DFT results

Our DFT code (r²SCAN) gives the HKMG stack (HfN gate, 2.6 nm HfO$_2$ HK, 0.4 nm SiO$_2$ IL, O plane containing 2 N) a threshold voltage of -0.186 V, a log10 of the gate leakage of -3.46 A/cm², a channel charge of 16.3 10¹²/cm² and an effective work function of 4.01 eV.

Our DFT code (r²SCAN) gives TiN on 1.9 nm HfO2 and 0.7 nm SiO2, cap plane with 3 Zr, oxygen plane with 3 N, contact plane with 4 Mo a threshold voltage of 0.473 V, a channel charge of 3.18 10¹²/cm² and an effective work function of 4.68 eV.

Our DFT code (PBE) predicts that TiC/2.9 nm HfO$_2$/0.4 nm SiO$_2$ (O plane: 3 N, contact plane: 3 Al + 1 Ga) has a threshold voltage of 0.604 V, a log10 of the gate leakage of -9.15 A/cm², a channel charge of 1.43 10¹²/cm², an effective work function of 4.81 eV and a work of separation of 5.71 J/m².

Our DFT code (PBE) gives MoC/HfO$_2$ (2.9 nm)/SiO$_2$ (0.4 nm) with 1 Al in the cap plane and 2 Pt in the contact plane a threshold voltage of 0.368 V, a log10 of the gate leakage of -7.57 A/cm², a channel charge of 5.21 10¹²/cm², an effective work function of 4.57 eV and a work of separation of 2.85 J/m².

Our DFT code (LDA) gives ZrN on 1.8 nm HfO2 and 0.82 nm SiO2, cap plane with 1 Al and 1 Y a threshold voltage of -0.668 V, a channel charge of 20.7 10¹²/cm², an effective work function of 3.54 eV and a work of separation of 5.51 J/m².

VASP (PBE) gives the WC/HfO$_2$/SiO$_2$ interface model with HfO$_2$ and SiO$_2$ thicknesses of 2.4 and 0.4 nm, 1 Sc in its cap plane and 3 N in its oxygen plane a threshold voltage of 0.333 V, a log10 of the gate leakage of -5.02 A/cm², a channel charge of 6.49 10¹²/cm² and an effective work function of 4.53 eV.